First-principles data

Formula & Symmetry & System & Theory & Remark & Result \\
\hline
Ag2O6PTa & C2/m & - & PBEsol & doubtful & hole mass (harmonic mean over directions) 6.620 m_e \\
Fr2MgSe2 & Ibam & - & PBEsol & - & hole mass (harmonic mean over directions) 1.214 m_e \\
STeW & Pm & - & mTASK & - & hole mass (harmonic mean over directions) 1.298 m_e \\
AlCdCuS3 & Cm & - & BEEF-vdW & doubtful & hole mass (harmonic mean over directions) 1.158 m_e \\
GaS2Se4Y3 & P1 & - & r2SCAN & doubtful & hole mass (harmonic mean over directions) 0.595 m_e \\
ordered SnS1.5Se0.5 & P-1 & 2D slab, layer count 2 & r2SCAN+rVV10 & doubtful & hole mass (harmonic mean over directions) 0.480 m_e \\
zinc metastannate (ZnSnO3) & R-3c & - & r2SCAN & - & hole mass (harmonic mean over directions) 2.155 m_e; median energy of the optical transitions 9.162 eV \\
C3NH5Br & P-1 & 2D slab, 1 layer thick & HISS & doubtful & hole mass (harmonic mean over directions) 2.986 m_e \\
lithium zinc phosphate (LiZnPO4) & I-4 & - & vdW-DF3-opt1 & - & hole mass (harmonic mean over directions) 2.859 m_e \\
AuClCsRb & R3m & - & vdW-DF-cx & - & hole mass (harmonic mean over directions) 2.984 m_e \\
As2CaLi4 & C2/m & - & PBEsol & - & hole mass (harmonic mean over directions) 0.316 m_e \\
ordered In0.5Al0.5Se & P-1 & - & WC & - & hole mass (harmonic mean over directions) 0.331 m_e \\
In3AlGa2P6 & Cm & - & r2SCAN & - & hole mass (harmonic mean over directions) 0.241 m_e; highest zone-centre vibration of the computed cell 412.6 cm⁻¹; energy of mixing from InGaP2 and InAlP2 in the Cm structure 0.244 meV/atom \\
Cl6H3KNa2 & C2/m & - & PBEsol & doubtful & hole mass (harmonic mean over directions) 1.407 m_e \\
BeCd4MgS3Te3 & Cm & - & r2SCAN & - & hole mass (harmonic mean over directions) 0.613 m_e; median energy of the optical transitions 5.392 eV; energy of mixing from Cd5BeS3Te3 and Mg5BeS3Te3 in the Cm structure 1.376 meV/atom \\
ScTaN2O & Ima2 & - & r2SCAN & - & hole mass (harmonic mean over directions) 0.419 m_e \\
GeS2Se4Sn2 & C2/m & - & r2SCAN+D3(BJ)-ATM & - & hole mass (harmonic mean over directions) 0.533 m_e \\
ordered BeCdS0.5Te1.5 & Pmm2 & - & PBEsol & - & hole mass (harmonic mean over directions) 0.263 m_e \\
BeTe2Zn & Cm & - & r2SCAN & - & hole mass (harmonic mean over directions) 0.296 m_e \\
Ba3Ca2O6Sr & P-62m & - & optB88-vdW & - & hole mass (harmonic mean over directions) 0.901 m_e \\
AgCa2GaSe4 & I-42m & - & PBEsol & - & hole mass (harmonic mean over directions) 2.168 m_e; elastic constant C11 46.52 GPa; elastic constant C12 42.12 GPa; elastic constant C13 40.20 GPa; elastic constant C33 56.65 GPa; elastic constant C44 -2.71 GPa \\
ordered In0.5Al0.5P0.5Sb0.5 & Cc & - & PBEsol & - & hole mass (harmonic mean over directions) 0.150 m_e; shear modulus (Hill average) 30.82 GPa; Young's modulus (Hill average) 79.10 GPa; Poisson's ratio (Hill average) 0.283; Vickers hardness (empirical estimate) 4.653 GPa \\
LiZnCl3 & Cmc21 & sheet, 1 layer & LDA & - & hole mass (harmonic mean over directions) 1.051 m_e \\
Ba2Bi2SSr2 & I4/mmm & - & PBEsol & - & hole mass (harmonic mean over directions) 0.395 m_e \\